When the gas-phase dissociative ionization e⁻ + SiMe(NEt2) → Si(NEt2)⁺ + CH3 + 2 e⁻ is calculated with r²SCAN-D4//ωB97X-D3(BJ) (remark: not checked against measurements), the 0 K thermochemical limit for the reaction is 9.00 eV.
When the reactant complex of the gas-phase protolysis Rh(acac)(cod) + HCl → Rh(cod)Cl + Hacac (singlet; Hacac: acetylacetone (enol), acac: acetylacetonate, cod: 1,5-cyclooctadiene) is calculated with r²SCAN-D4//ωB97X-D3(BJ) (remark: not checked against measurements), the enthalpy relative to the separated reactants at 298 K is -32.7 kJ/mol.
When CH3C(CH3)NCH* → CH3C(CH2)NCH* + H* on the Si-terminated CoSi2(111) surface is calculated with harmonic transition-state theory on r²SCAN+rVV10//rev-vdW-DF2 (remark: the same calculation in rev-vdW-DF2 missed its lab check on barriers), the 200 °C forward rate constant, log10(k/s⁻¹) is 3.2, the 300 °C forward rate constant, log10(k/s⁻¹) is 4.9, the 400 °C forward rate constant, log10(k/s⁻¹) is 6.0 and the log10 of the reverse rate coefficient in s⁻¹ per surface site at 300 °C, for unit coverages of the reacting species is 5.7.
When an O atom (neighbours Zn at 1.96 Å (which has 4 O), In at 2.18 Å (6 O), In at 2.26 Å (6 O), In at 2.38 Å (6 O); 3.27 Å from the defect) at an O vacancy (charge 0; the missing O was bonded to 1 In and 3 Zn; nearest metals Zn at 1.8 Å, Zn at 1.8 Å, Zn at 1.8 Å, In at 2.2 Å and Zn at 3.1 Å) in amorphous In-Zn oxide (In:Zn = 1:3) is calculated with r2SCAN (remark: not checked against measurements; a learned potential made the glass; includes a lasting rearrangement of the glass; with the core hole its sign may differ), the O 1s BE shift (initial state only) vs. mean O BE of the defect-free film is -0.37 eV and the O 1s binding energy shift in the initial-state approximation, relative to the same atom without the defect is -0.42 eV.
We ran ωB97M-V//ωB97X-D3(BJ) on the gas-phase ion-pair formation e⁻ + Mg(iPr)Cl → MgCl⁻ + iPr⁺ + e⁻ (remark: not checked against measurements) and found that its 0 K thermochemical limit for the reaction is 7.86 eV.
When the twinned slab bounded by two (111) twin boundaries three interplanar spacings apart in cubic CdS [F-43m, No. 216] (both faces combined, in a supercell with a 51 Å repeat) is calculated with TASK on r²SCAN geometries (remark: not checked against measurements; a shift away from the gap comes only from the repetition), the calculated bandgap narrowing is -0.005 eV, the valence band edge shift with respect to the perfect crystal is 0.007 eV and the conduction-band-edge shift with respect to the defect-free crystal, ΔE_CBM is 0.012 eV.
We ran transition-state theory on RPBE with PBEsol's prefactor on Pt/Pt(111), single adatom at an A-type step (remark: the same calculation in r2SCAN+rVV10 missed its lab check on barriers; the prefactor is assumed, and may be tenfold off) and found that its exchange-mediated step-descent rate per path, 25 °C is 1e+07 s⁻¹, its exchange-mediated step-descent rate per path, 100 °C is 1.2e+08 s⁻¹, its exchange-mediated step-descent rate per path, 250 °C is 1.9e+09 s⁻¹ and its exchange-mediated step-descent rate per path, 400 °C is 8.7e+09 s⁻¹.
We ran r²SCAN on HSE06 geometries on Ge(Hf) in monoclinic ZrHfO4 [Pc, No. 7] (polar orthorhombic phase, Hf and Zr in alternate (001) planes, charge -1, spin 1/2, about C1 symmetry, nucleus: Zr with 7 O at 2.06 to 2.29 Å, 3.45 Å from the atom with the most spin) (remark: this charge is never the stable one; the isotropic part lacks core polarization; in a test radical the isotropic part was over 25% off the all-electron value) and found that its anisotropic component (A∥ − A_iso)/2 of the ⁹¹Zr hyperfine tensor is -0.70 MHz.
We ran B2GP-PLYP-D3(BJ)//ωB97X-D3(BJ) on NbFCl2⁺ formation from gas-phase NbF2Cl2 (e⁻ + NbF2Cl2 → NbFCl2⁺ + F + 2e⁻) (remark: not checked against measurements) and found that its 0 K thermochemical limit for the reaction is 13.70 eV.
We ran HSE06 on r²SCAN geometries on an O atom (bonded to 1 Ga and 2 Zn at 1.79 to 1.98 Å) in amorphous Ga-Zn-O with Ga:Zn = 1:5 (undefected host, quenched structure no. 2) (remark: such values missed their lab check; a learned potential made the glass) and found that its ¹⁷O NMR quadrupolar coupling parameter C_Q is 4.37 MHz.
When a Zn atom (neighbours O at 2.00, 2.09, 2.09 and 2.17 Å; H at 1.71 Å; nearest metal In at 3.01 Å; 1.71 Å from the defect) at an O vacancy holding two H (charge 0; as two H on metals; the missing O was bonded to 2 Ga and 1 Zn; nearest metals Ga at 1.9 Å, Zn at 2.1 Å, Ga at 2.5 Å, Ga at 3.1 Å and Zn at 3.4 Å) in amorphous InGaZnO4 is calculated with r2SCAN (remark: not checked against measurements; a learned potential made the glass; with the core hole its sign may differ), the Zn 1s BE shift (initial state only) vs. mean Zn BE of the defect-free film is 0.11 eV and the Zn 1s binding energy shift in the initial-state approximation, relative to the same atom without the defect is 0.53 eV.
We ran rev-vdW-DF2 on a 3-layer stack of BN in Ab Bc Ab stacking (stacking listed bottom to top, anions in uppercase, symmetric dual-gate doping, electronic temperature 300 K, fixed atomic positions, step = top minus bottom vacuum potential, both extrapolated to the midplane between the outermost atoms) (remark: the same calculation in r2SCAN+rVV10 missed its lab check) and found that its potential step at a p-type carrier density of 3×10¹³ cm⁻² is 0.0 mV, its potential step at a p-type carrier density of 1×10¹³ cm⁻² is 0.0 mV, its potential step at a p-type carrier density of 0.3×10¹³ cm⁻² is 0.0 mV and its potential jump at n = p = 0 is 0.0 mV.
We ran HSE06 on a F(O)-H(i) pair in α-quartz SiO2 (charge -1, spin 1/2, about C1 symmetry, nucleus: Si with 1 H at 1.63 Å, 3 O at 1.67 to 1.71 Å, 1 F at 1.68 Å and 1 Si at 2.58 Å, 2.58 Å from the atom with the most spin) (remark: this charge is never the stable one; the isotropic part lacks core polarization) and found that its weakest principal silicon-29 hyperfine coupling is 5.56 MHz, its ²⁹Si hyperfine parameter A2 (principal values ordered by magnitude) is 32.6 MHz and its ²⁹Si principal hyperfine coupling constant of largest magnitude is 33.2 MHz.
When Ni(Ga) in monoclinic Ga2O3 (at the 4i position with 6 O nearest neighbours at 2.00 Å on average) is calculated with HSE06 (remark: this method missed its lab check on levels), the full width at half maximum of the emission band at 300 K for electron capture at charge 0 is 0.73 eV.
When a Pt atom (bonded to 3 C, and to 2 Al and 2 Ru of the surface) of intact adsorbed Pt(MeCp)Me3 on bare, unpassivated (110) RuAl (adsorbate coverage of 1.00 per nm²) is calculated with r²SCAN ΔSCF on r²SCAN+rVV10 geometries (remark: not checked against measurements; partly dissociated, with a bond stretched by over 18%; at best metastable, as a reacted form is lower; less sure for a transition metal in a compound), the core-level Pt 4f7/2 binding-energy shift (relative to Pt bonded to 8 C in gaseous Pt(MeCp)Me3, after adding the adsorbate-free surface's work function) is -2.02 eV, the initial-state part of the Pt 4f7/2 shift (relative to Pt bonded to 8 C in gaseous Pt(MeCp)Me3, after adding the adsorbate-free surface's work function) is 0.63 eV and the final-state (screening) part of the Pt 4f7/2 shift (relative to Pt bonded to 8 C in gaseous Pt(MeCp)Me3, after adding the adsorbate-free surface's work function) is -2.65 eV.
We ran PBEsol on HSE06 geometries on interstitial O (charge 0; 6.2 Å into the amorphous SiO2 from the interface; nearest its centre are O at 0.0 Å, Si at 1.6 Å and Si at 1.6 Å) in a stack of (100)-oriented orthorhombic HfO2 on amorphous SiO2 (remark: atoms' shifts narrowly missed their lab check; one small model of the interface) and found that its defect-induced initial-state O 1s binding-energy shift for one atom 4.1 Å from the defect center (higher-valued of 2 site types at that distance) is 0.17 eV.